Crystal  Space group  Functional  Formation energy [eV per atom]
RbGaO2  Pbca  r2SCAN meta-GGA  -2.0